V2NbC2 (space group R-3m) was studied in OFR2, where its formation energy equals -0.6 eV/atom.
Within r²SCAN, La2Sc2Ge2N (space group I4/mmm) is found to have a lattice constant a of 4.401 Å, a lattice constant c of 16.01 Å, a density of 5.644 g/cm³ and a mean distance to the nearest neighbour of 2.555 Å.
Within r²SCAN, ZnMg2Te3 (space group Cc) is found to have a volume of 32 Å³/atom.
Ru3Nb2La (space group P4/mmm) was studied in SevenNet-0 (machine-learned potential), where its bulk modulus equals 167 GPa.
hexagonal ZnS (+1.2% axial strain in the [11-20] direction) was studied in PET-MAD-S 1.6 (machine-learned potential), where its energy relative to the unstrained cell equals 0.773 meV/atom and its uniaxial stress, positive in tension equals 1.064 GPa.
Within RPA@r2SCAN, BaVO2H (space group P4/mmm) is found to have a formation energy of -2.1 eV/atom.
AlGa3N3As (space group P3m1) (+1.2% shear, axes [1-100] and [11-20]) was studied in PET-OMat-S (machine-learned potential), where its energy relative to the unstrained cell equals 0.352 meV/atom and its shear stress equals 0.673 GPa.
Within LDA, Al2SrS4 (space group I422) ((110) plane strained biaxially by -0.8%) is found to have an energy relative to the unstrained cell of 1.035 meV/atom and a mean in-plane stress, positive in tension of -0.881 GPa.